Relaxed structures from a DFT study of a free-standing (100) film of 6 cation layers cut from polar orthorhombic (Pca21) Hf0.5Zr0.5O2; polar axis c, Hf and Zr in alternate planes, with 3 H2O taken up on each face per 26 Å² cell

They can include metastable forms, forms that only their symmetry keeps from distorting, and reference structures, such as a clean host or a free molecule. Many lattices were held, and may come from another functional. Learned potentials proposed many of the starting structures, and made any amorphous part.

A film (12 H, 6 Hf, 30 O and 6 Zr atoms), relaxed in r2SCAN+rVV10:
54
Lattice="5.0387 0 0 0 5.0614 0 0 0 35.2" pbc="T T F"
H 5.031 0.908 6.989
O 0.768 0.782 7.545
H 0.699 4.886 7.853
H 0.499 2.751 8.29
O 0.401 3.579 8.777
H 2.365 1.777 8.942
H 0.467 0.786 9.337
H 3.677 4.255 9.298
O 2.652 2.317 9.687
O 3.017 4.854 9.694
O 0.471 0.64 10.302
Zr 1.368 3.703 10.657
Hf 3.654 1.16 11.15
O 4.675 3.043 11.538
O 2.266 4.958 12.182
O 2.34 2.423 12.302
O 4.675 0.492 12.843
Zr 3.705 3.69 13.356
Hf 1.363 1.153 13.708
O 0.382 2.992 14.197
O 2.735 4.957 14.774
O 2.725 2.407 14.932
O 0.362 0.465 15.449
Zr 1.35 3.678 15.986
Hf 3.694 1.142 16.323
O 4.673 2.975 16.826
O 2.331 4.947 17.385
O 2.33 2.397 17.564
O 4.703 0.449 18.07
Zr 3.706 3.67 18.613
Hf 1.365 1.132 18.946
O 0.38 2.96 19.456
O 2.72 4.939 19.993
O 2.726 2.386 20.196
O 0.35 0.439 20.707
Zr 1.345 3.66 21.238
Hf 3.707 1.143 21.575
O 4.667 2.964 22.087
O 2.355 4.952 22.578
O 2.304 2.385 22.829
O 4.696 0.452 23.412
Zr 3.65 3.68 23.869
Hf 1.392 1.125 24.23
O 0.393 3.003 24.763
H 1.119 3.64 25.004
O 2.353 4.675 25.117
O 2.972 2.163 25.358
H 4.364 1.363 25.95
O 0.165 0.864 26.147
H 2.779 2.607 26.196
H 4.916 0.063 26.62
H 2.853 4.532 26.646
O 3.367 4.191 27.435
H 2.969 4.594 28.211
